First-principles data

Mg2SeTe (P4/mmm); DFT (PBEsol); shear modulus (Hill average): 37.25 GPa; Young's modulus (Hill average): 91.61 GPa; elastic constant C11: 106.2 GPa; elastic constant C12: 33.98 GPa; elastic constant C13: 28.74 GPa
InGaAlAs3 (C2221); PET-OMAD-S+D3(BJ) (machine-learned potential); volume: 23.7 Å³/atom
Sr₃TiAl₂O₉ (P3̄m1); hybrid DFT (HSE06) (remark: without LO-TO splitting); highest zone-center phonon: 769 cm-1
MgMo₂O₄ (Fd3̄m), at a pressure of 6 GPa; DFT (PBEsol) (remark: without LO-TO splitting); highest zone-center phonon: 780 cm-1
MnSeTe (P3m1); mBEEF; density of states within about 0.2 eV of the Fermi level: 0.344 states/eV per atom; mean Fermi velocity: 5.119 10⁵ m/s; spin polarisation near the Fermi level: 68.29 %; largest spin moment on one atom: 3.612 μB
AuCd-type NbPt, uniaxially strained by +1.6% along [001], zero transverse strain; SG4; density of states within about 0.2 eV of the Fermi level: 0.858 states/eV per atom; mean Fermi velocity: 3.983 10⁵ m/s; energy relative to the unstrained cell: 4.926 meV/atom; uniaxial stress, positive in tension: 6.556 GPa
Al3BPAsSb2 (Amm2); HISS; computed smallest direct gap: 0.364 eV; hole mass (harmonic mean over directions): 0.202 m_e
MgCdBe₄Te₆ (P3m1); hybrid DFT (HSE06); computed smallest direct gap: 2.592 eV
KMgSb (P4/nmm); LDA (VWN); computed band gap: 1.15 eV
Al₅P₄Sb (R3m), -0.5% (0001) biaxial strain; DFT (r2SCAN); lattice constant a: 3.943 Å; lattice constant c: 48.88 Å; density: 2.881 g/cm³; mean distance to the nearest neighbour: 2.391 Å; shortest distance from Sb to its first shell of neighbours: 2.547 Å; longest distance from Sb to its first shell of neighbours: 2.649 Å
PtGeSi (P6̄2m); DFT (r2SCAN) (remark: doubtful: it relaxed to a cell whose proportions differ from the given one's by over 8%); volume: 17.1 Å³/atom
CsNa2As (Fm-3m); PBEsol+D3; computed band gap: 0.62 eV
BaBi₂Te₄ (R3̄m); SCAN (remark: doubtful: it includes the strain energy of another functional's geometry); formation energy: -0.63 eV/atom
Ti3CuRh2 (P4/mmm); DFT (PBEsol) (remark: doubtful: the cell is unstable against strain in DFT); elastic constant C11: 173.9 GPa; elastic constant C12: 198.6 GPa; elastic constant C13: 179.9 GPa; elastic constant C33: 197.2 GPa; elastic constant C44: 65.41 GPa
CaPtSe₆ (P1̄); DFT (r2SCAN); volume: 29.9 Å³/atom
PtNi5 (P-6m2), on the lattice of CoNi5; DFT-LDA; magnetic moment: 0.54 μB/atom
Rb₄Na₂AsP (P6̄m2); PET-OMat-S+D3(BJ) (machine-learned potential); lowest optical phonon at the zone centre (negative if imaginary): 48.91 cm⁻¹
Cd2SeTe (P3m1); DFT (PBEsol) (remark: without LO-TO splitting); highest zone-center phonon: 187 cm-1
RhIn₂ (Fm3̄m); DFT (PBEsol); elastic constant C44: 31.74 GPa; Drude plasma energy (mean over directions): 7.134 eV; resistivity times mean free path, ρλ (mean over directions): 8.906 10⁻¹⁶ Ω m²; Poisson's ratio (Hill average): 0.367; longitudinal speed of sound in a polycrystal: 4.114 km/s; transverse speed of sound in a polycrystal: 1.884 km/s
BaCaAg₄S₄ (C2/m); SevenNet-l3i5 (machine-learned potential); bulk modulus: 53 GPa
ScInAl2N4 (P-4m2), +2.4% biaxial strain in the (001) plane, other dimensions held; hybrid DFT (HSE06); computed smallest direct gap: 3.029 eV; energy relative to the unstrained cell: 15.94 meV/atom; mean in-plane stress, positive in tension: 8.329 GPa
Sc₄HfZrN₄ (C2/m); hybrid DFT (HSE06); longitudinal speed of sound in a polycrystal: 7.318 km/s; transverse speed of sound in a polycrystal: 4.369 km/s; elastic Debye temperature: 597.8 K
ZnGeTe₂ (R3m); rev-vdW-DF2; elastic constant C13: 22.78 GPa; elastic constant C33: 66.67 GPa; elastic constant C44: 16.35 GPa; Poisson's ratio (Hill average): 0.292
ZnHgSeTe (P3m1), -3% (001) biaxial strain; B1WC; computed smallest direct gap: 0.424 eV